Computed values

Crystal & Symmetry & Theory & Lattice constant a [angstrom] & Lattice parameter c [angstrom] & ρ$_{calc}$ [g/cc] & Average distance from each atom to its closest neighbor [angstrom] \\
\hline
La$_{2}$Ti$_{2}$O$_{5}$Se & P4/mmm & DFT-PBEsol & 3.987 & 8.855 & 6.283 & 2.168 \\